We ran SCAN on Zn_Cu (site 1 of 3) in intermetallic MgCu9Sn2 (R-3m) (11.1% Zn-doped) and found that its density of states within about 0.4 eV of the Fermi level is 0.298 states/eV per atom.

When Mn substituting for Cu in Ni2CuAl3 (P4/mmm) (1 in 4) is calculated with hybrid DFT (HSE06), the density of states within about 0.4 eV of the Fermi level is 0.225 states/eV per atom, the spin polarisation near the Fermi level is -5.77 % and the largest spin moment on one atom is 3.907 μB.

We ran DFT (r2SCAN) on I_Se (site 2 of 2) in SnCdAg2SSe3 (Cm) (on 1 of 12 sublattice sites) and found that its lattice constant a is 8.360 Å, its lattice constant b is 8.548 Å, its lattice constant c is 7.460 Å, its mean distance from the doped site to its 4 nearest neighbours is 2.997 Å and its change in volume per atom is 2.170 %.

We ran DFT-PBEsol on Au substituting for Mo in Mo2C (P-31m) (1 in 18) and found that its density of states within about 0.4 eV of the Fermi level is 0.604 states/eV per atom.

We ran HSE06+D3(BJ) on V_Zr⁰ (site 1 of 2) in hafnium zirconium platinum telluride (HfZr2PtTe8) (P3m1) (36-site supercell, all Δμ = 0 relative to the elemental phases) (remark: doubtful: it includes the strain energy of another functional's geometry) and found that its formation energy is 5.7 eV.

When Hf_Ti (site 3 of 3) in titanium boride (Ti5B6) (Cmmm) (on 1 of 20 sublattice sites) is calculated with HISS, the density of states within about 0.4 eV of the Fermi level is 0.283 states/eV per atom.

We ran DFT (r2SCAN) on Pb_Ga in SC16 gallium arsenide (on 1 of 16 sublattice sites) and found that its substitution energy is 1.3 eV.

When HfFeCoGa (F-43m) is calculated with vdW-DF-cx, the density of states within about 0.4 eV of the Fermi level is 0.496 states/eV per atom.